Calculated properties

PdCuGa2 (P4/mmm)
functional: PET-OMAD-S (machine-learned potential)
volume: 13.8 Å³/atom

Nb3Co2Cu (P-3m1)
functional: LDA
DOS within ~0.2 eV of E_F: 0.863 states/eV per atom

vacancy-ordered double perovskite Rb2SeBr6 (Fm-3m)
functional: HSEsol
calculated energy band gap: 2.63 eV

Sn3SiO8 (C2)
functional: HSE06
calculated energy band gap: 4.35 eV